Simulation summary

CuSr2Cl4I2 (space group I4/mmm, #139), at 3 GPa by CHGNet 0.3.0 (machine-learned potential) → average volume per atom 28.7 Å³/atom
VZrP (space group Pnma, #62), -1.5% biaxial strain in the (100) plane, other dimensions held by r2SCAN meta-GGA → average nearest-neighbor distance ⟨dNN⟩ 2.491 Å, smallest first-neighbour distance of vanadium 2.411 Å, distance from vanadium to the furthest atom in its first coordination sphere 2.585 Å